DFT results

compound  theory  energy referenced to the starting point [eV]
Si: the Si(001) surface with 3 Cl added and 2 Si removed, structure ae0828  Ours   (PBEsol)  -0.16